{"compound": "rhombohedral HfV2O7", "space_group": "R-3m", "system": "(01-12) surface", "method": "r2SCAN", "adsorption energy of H2O on a metal or metalloid ion [eV]": -1.54, "adsorption energy of NH3 on a metal or metalloid ion [eV]": -1.65, "adsorption energy of H2O on a metal or metalloid ion less that of NH3 [eV]": 0.11}
{"compound": "trigonal LiNi16IrO18", "space_group": "P-31m", "system": "(11-24) surface", "method": "r²SCAN+U", "adsorption energy of H2O on a metal or metalloid ion [eV]": -0.75, "adsorption energy of CO on a metal or metalloid ion [eV]": -3.35, "adsorption energy of CO on a metal or metalloid ion less that of H2O [eV]": -2.60}
{"compound": "monoclinic PtMoO4", "space_group": "C2/c", "system": "(111) surface, on: cation", "method": "r2SCAN", "adsorption energy of H2O on a metal or metalloid ion [eV]": -2.17, "adsorption energy of NH3 on a metal or metalloid ion [eV]": -3.01, "adsorption energy of H2O on a metal or metalloid ion less that of NH3 [eV]": 0.83}
{"compound": "rhombohedral CaSn(BO3)2", "space_group": "R-3", "system": "(10-14) surface, on: cation", "method": "r2SCAN", "remark": "with the H2O split", "adsorption energy of H2O on a metal or metalloid ion [eV]": -1.36, "adsorption energy of H2O on a metal or metalloid ion less that of NH3 [eV]": 0.16}
{"compound": "monoclinic ScTaO4", "space_group": "C2/m", "system": "(001) surface, on: cation", "method": "r2SCAN", "adsorption energy of H2O on a metal or metalloid ion [eV]": -0.69, "adsorption energy of NH3 on a metal or metalloid ion [eV]": -0.75, "adsorption energy of H2O on a metal or metalloid ion less that of NH3 [eV]": 0.06}
{"compound": "orthorhombic PtTi5O12", "space_group": "P21212", "system": "(011) surface, on: cation", "method": "r2SCAN", "adsorption energy of H2O on a metal or metalloid ion [eV]": -2.06, "adsorption energy of NH3 on a metal or metalloid ion [eV]": -2.72, "adsorption energy of H2O on a metal or metalloid ion less that of NH3 [eV]": 0.66}
{"compound": "CuMgTi2O6", "space_group": "P-1", "system": "(001) surface, on: cation", "method": "r²SCAN+U", "adsorption energy of H2O on a metal or metalloid ion [eV]": -0.86, "adsorption energy of NH3 on a metal or metalloid ion [eV]": -1.19, "adsorption energy of H2O on a metal or metalloid ion less that of NH3 [eV]": 0.32}
{"compound": "triclinic HgMn3O7", "space_group": "P-1", "system": "(001) surface, on: cation", "method": "r²SCAN+U", "adsorption energy of H2O on a metal or metalloid ion [eV]": -0.98, "adsorption energy of NH3 on a metal or metalloid ion [eV]": -1.45, "adsorption energy of H2O on a metal or metalloid ion less that of NH3 [eV]": 0.46}
{"compound": "orthorhombic MgV2O5", "space_group": "Cmcm", "system": "(023) surface", "method": "r²SCAN+U", "adsorption energy of H2O on a metal or metalloid ion [eV]": -1.83, "adsorption energy of NH3 on a metal or metalloid ion [eV]": -1.94, "adsorption energy of H2O on a metal or metalloid ion less that of NH3 [eV]": 0.11}
{"compound": "orthorhombic MgNiGeO4", "space_group": "Imma", "system": "(001) surface", "method": "r2SCAN", "adsorption energy of H2O on a metal or metalloid ion [eV]": -1.33, "adsorption energy of CO on a metal or metalloid ion [eV]": -0.82, "adsorption energy of CO on a metal or metalloid ion less that of H2O [eV]": 0.51}
{"compound": "TiO2", "space_group": "C2/m", "system": "(111) surface, on: cation", "method": "r2SCAN", "adsorption energy of H2O on a metal or metalloid ion [eV]": -0.92, "adsorption energy of NH3 on a metal or metalloid ion [eV]": -1.23, "adsorption energy of H2O on a metal or metalloid ion less that of NH3 [eV]": 0.31}
{"compound": "Bi3CuW3TeO16", "space_group": "P1", "system": "(100) surface, on: cation", "method": "r2SCAN", "adsorption energy of H2O on a metal or metalloid ion [eV]": -1.32, "adsorption energy of NH3 on a metal or metalloid ion [eV]": -1.58, "adsorption energy of H2O on a metal or metalloid ion less that of NH3 [eV]": 0.26}
{"compound": "rhombohedral NiCr2O7", "space_group": "R-3", "system": "(01-1) surface", "method": "r²SCAN+U", "adsorption energy of H2O on a metal or metalloid ion [eV]": -1.18, "adsorption energy of NH3 on a metal or metalloid ion [eV]": -1.54, "adsorption energy of H2O on a metal or metalloid ion less that of NH3 [eV]": 0.36}
{"compound": "LiCu3Zr2O6", "space_group": "C2/m", "system": "(110) surface, on: cation", "method": "r2SCAN", "remark": "with the H2O split", "adsorption energy of H2O on a metal or metalloid ion [eV]": -1.73}
{"compound": "rhombohedral Fe2SiO4", "space_group": "R-3", "system": "(11-20) surface, on: cation", "method": "r²SCAN+U", "remark": "with the H2O split", "adsorption energy of H2O on a metal or metalloid ion [eV]": -1.35, "adsorption energy of H2O on a metal or metalloid ion less that of NH3 [eV]": 0.01}
{"compound": "trigonal GaVO4", "space_group": "P3121", "system": "(01-12) surface, on: cation", "method": "r²SCAN+U", "adsorption energy of H2O on a metal or metalloid ion [eV]": -1.01, "adsorption energy of NH3 on a metal or metalloid ion [eV]": -1.66, "adsorption energy of H2O on a metal or metalloid ion less that of NH3 [eV]": 0.65}
{"compound": "tetragonal Ba2CuTa3O10", "space_group": "P4/mmm", "system": "(001) surface", "method": "r2SCAN", "adsorption energy of H2O on a metal or metalloid ion [eV]": -0.93, "adsorption energy of NH3 on a metal or metalloid ion [eV]": -1.29, "adsorption energy of H2O on a metal or metalloid ion less that of NH3 [eV]": 0.35}
{"compound": "zircon-type ScVO4", "system": "(100) surface, on: cation", "method": "r2SCAN", "adsorption energy of H2O on a metal or metalloid ion [eV]": -0.83, "adsorption energy of NH3 on a metal or metalloid ion [eV]": -0.95}
{"compound": "CuV3O9", "space_group": "C2/c", "system": "(100) surface", "method": "r2SCAN", "adsorption energy of H2O on a metal or metalloid ion [eV]": -0.90, "adsorption energy of NH3 on a metal or metalloid ion [eV]": -1.37, "adsorption energy of H2O on a metal or metalloid ion less that of NH3 [eV]": 0.47}
{"compound": "orthorhombic WO3", "space_group": "P212121", "system": "(011) surface, on: cation", "method": "r²SCAN+U", "adsorption energy of H2O on a metal or metalloid ion [eV]": -1.29, "adsorption energy of NH3 on a metal or metalloid ion [eV]": -1.61, "adsorption energy of H2O on a metal or metalloid ion less that of NH3 [eV]": 0.32}
{"compound": "hollandite-type MnO2", "system": "(110) surface, on: cation", "method": "r²SCAN+U", "remark": "with the H2O split", "adsorption energy of H2O on a metal or metalloid ion [eV]": -1.15, "adsorption energy of H2O on a metal or metalloid ion less that of NH3 [eV]": 0.46}
{"compound": "orthorhombic Ti2O3", "space_group": "Immm", "system": "(130) surface, on: cation, u: Ti 3", "method": "r²SCAN+U with 3 eV on Ti", "remark": "with the H2O split", "adsorption energy of H2O on a metal or metalloid ion [eV]": -0.98, "adsorption energy of CO on a metal or metalloid ion less that of H2O [eV]": 0.31}
{"compound": "CuSc2Ti5O14", "space_group": "P-1", "system": "(01-2) surface, on: cation", "method": "r²SCAN+U", "remark": "with the H2O split", "adsorption energy of H2O on a metal or metalloid ion [eV]": -1.71, "adsorption energy of CO on a metal or metalloid ion less that of H2O [eV]": 1.12}
{"compound": "ilmenite-type ZnTiO3", "space_group": "R-3", "system": "(0001) surface, on: cation", "method": "r²SCAN+U", "adsorption energy of H2O on a metal or metalloid ion [eV]": -0.82, "adsorption energy of NH3 on a metal or metalloid ion [eV]": -1.08, "adsorption energy of H2O on a metal or metalloid ion less that of NH3 [eV]": 0.25}
{"compound": "monoclinic Sr6PtTi5O18", "space_group": "C2/m", "system": "(103) surface, on: cation", "method": "r2SCAN", "adsorption energy of H2O on a metal or metalloid ion [eV]": -1.40, "adsorption energy of NH3 on a metal or metalloid ion [eV]": -2.21, "adsorption energy of H2O on a metal or metalloid ion less that of NH3 [eV]": 0.81}
{"compound": "tetragonal ordered PbZr0.5Ti0.5O3", "space_group": "I4mm", "system": "(110) surface", "method": "r2SCAN", "adsorption energy of H2O on a metal or metalloid ion [eV]": -1.05, "adsorption energy of CO on a metal or metalloid ion [eV]": -0.48, "adsorption energy of CO on a metal or metalloid ion less that of H2O [eV]": 0.57}
{"compound": "monoclinic GaIrV2O8", "space_group": "C2/m", "system": "(11-2) surface, on: cation", "method": "r²SCAN+U", "adsorption energy of H2O on a metal or metalloid ion [eV]": -1.45, "adsorption energy of NH3 on a metal or metalloid ion [eV]": -2.39, "adsorption energy of H2O on a metal or metalloid ion less that of NH3 [eV]": 0.94}
{"compound": "LiHgSi3B3O12", "space_group": "P-1", "system": "(1-10) surface, on: cation", "method": "r2SCAN", "adsorption energy of H2O on a metal or metalloid ion [eV]": -0.50, "adsorption energy of NH3 on a metal or metalloid ion [eV]": -0.87, "adsorption energy of H2O on a metal or metalloid ion less that of NH3 [eV]": 0.36}
{"compound": "Magnéli phase Ti8O15", "system": "(103) surface", "method": "r²SCAN+U", "adsorption energy of H2O on a metal or metalloid ion [eV]": -1.64, "adsorption energy of NH3 on a metal or metalloid ion [eV]": -1.66, "adsorption energy of H2O on a metal or metalloid ion less that of NH3 [eV]": 0.03}
{"compound": "monoclinic Bi5CuMo4O20", "space_group": "C2/c", "system": "(112) surface, on: cation", "method": "r2SCAN", "remark": "with the H2O split", "adsorption energy of H2O on a metal or metalloid ion [eV]": -1.24}
{"compound": "orthorhombic SrNb2O6", "space_group": "Amm2", "system": "(100) surface, on: cation", "method": "r2SCAN", "adsorption energy of H2O on a metal or metalloid ion [eV]": -1.54, "adsorption energy of NH3 on a metal or metalloid ion [eV]": -1.75, "adsorption energy of H2O on a metal or metalloid ion less that of NH3 [eV]": 0.21}
{"compound": "monoclinic Cd2CoTeO6", "space_group": "P21/c", "system": "(001) surface, on: cation, u: Co 4.5", "method": "r²SCAN+U with 4.5 eV on Co", "adsorption energy of H2O on a metal or metalloid ion [eV]": -1.21}